PdAu (11-20) surface (space group R-3m, rhombohedral), 8.6 Å film | PBE | mean distance to the nearest neighbour: 2.787 Å | distance between the film's outermost nuclei: 7.115 Å | shortest distance between two atoms: 2.747 Å
Ca4HfSn3O12 (space group P-1) | HSE06@PBE | calculated band gap: 5.17 eV
BaSrF2Cl2 (space group Imma), (110) surface, 8.6 Å film | HSE06@PBE | calculated smallest direct gap: 6.392 eV
WMo2 (001) surface (space group Fmmm, orthorhombic), 13.3 Å film | optB88-vdW (remark: doubtful: it includes the strain energy of another functional's geometry) | surface energy: 2.96 J/m2
LiCuZr4S8 (space group I-4m2, tetragonal) | PBE | density of states within about 0.4 eV of the Fermi level: 0.384 states/eV per atom
HfTiC2 (space group R-3m) | PBE | lattice constant a: 3.187 Å | lattice constant c: 15.54 Å
WSSe (space group Cm), sheet, 1 layer | SevenNet-0+D3(BJ) (machine-learned potential) | cleavage energy: 0.52 J/m2
Al3PAs2 (space group Cc, monoclinic) | SCAN | calculated band gap: 1.77 eV
PbSnTe2 (space group R-3m), neutral Sn-on-Te antisite, 28-atom cell | LDA | largest spin moment on one atom: 0.000 μB
Sc2O2S (scandium oxysulphide) (space group P63/mmc, hexagonal), point defect Sn_Sc, 1 in 12 | HSE06 | calculated widest gap near the Fermi level: 1.500 eV | calculated gap between filled and empty levels: 0.000 eV
wurtzite SnC (space group P63mc), (11-20) surface, 7.1 Å film, hydrogen-capped | LDA | surface energy relative to the bulk and H2 molecules: -0.307 J/m²
CaSn3S4 (space group Pm-3m, cubic) | MACE-MPA-0+D3(BJ) (machine-learned potential) | volume: 24.0 Å³/atom
TiIrSi2 (010) surface (space group P21/m, monoclinic), 4.0 Å film | PBEsol | density of states within about 0.2 eV of the Fermi level: 0.563 states/eV per atom
SiGe2N4 (010) surface (space group P21/m, monoclinic), 4.5 Å film | r2SCAN | electron affinity: 5.37 eV
Ni2Cu3 (001) surface (space group C2/m, monoclinic), 12.0 Å film | PBEsol (remark: doubtful: it includes the strain energy of another functional's geometry) | surface energy: 2.64 J/m2
MoRu (space group P-6m2), neutral Mo vacancy, under +1.6% of biaxial strain in the (0001) plane, 36-atom cell, Mo-rich | PBE (remark: doubtful: it includes the strain energy of another functional's geometry) | defect formation energy: 2.24 eV